Simulation summary

With r2SCAN+U, we obtain for Cu3Ni2Re2O12 in Pn-3 a net magnetization after relaxing the spin orientations of 0.00 T and a ΔE = E(FM) − E(lowest order, noncollinear included) of 1 meV per magnetic atom.

Calculations on Mg2Sc2Te5 in P-1 with r²SCAN yield a density of 4.95 g cm⁻³, an energy relative to the most stable decomposition products of 44 meV per atom and an E_coh per atom of 3.77 eV atom⁻¹.

With r²SCAN, we obtain for B8 magnesium telluride a total magnetic moment per atom of 0.00 μB per atom.

With r²SCAN, we obtain for ScRhW3O12 in R-3 a formation energy of -2.31 eV atom⁻¹.

Calculations on NbFe2 in Fd-3m with r2SCAN+rVV10 yield a shear elastic modulus of 92 GPa and an E of 235 GPa.

Calculations on Mg11Mn7Fe2GaRhTiGe7O40 in R3m with r2SCAN+U yield a K0 of 176 GPa.

Calculations on BiSiSe3 in R-3 with HSE06 yield a calculated Eg^dir of 1.30 eV.

With r2SCAN+U, we obtain for MnSi2B2O8 in P-3 (remark: the magnetic order is undecided) a total magnetic moment per atom of 0.00 μB per atom.

With r²SCAN, we obtain for Fe6Ni2Al in R-3 a total magnetic moment per atom of 1.91 μB per atom.

Calculations on MnRu3Si4 in P2_1 with r²SCAN (remark: the magnetic order is undecided) yield a largest site-resolved magnetic moment of 2.87 μB, an unsigned degree of spin polarisation at EF of 59 % and an energy by which FM order is favored over the best competing order of 0.0 meV per magnetic atom.

With r²SCAN, we obtain for Ca3Sb in P4/nmm a density of 2.89 g cm⁻³, an energy relative to the most stable decomposition products of 9 meV per atom, an E_coh per atom of 2.99 eV atom⁻¹ and a density of states at the Fermi level of 0.23 per eV per atom.

Calculations on MnAu6Zn in C2/m with r²SCAN yield a formation energy of -0.17 eV atom⁻¹.